{"compound": "Cr3CoSn2", "space_group": "P4mm, #99", "method": "PBEsol", "V/N [Å^3/atom]": 14.3}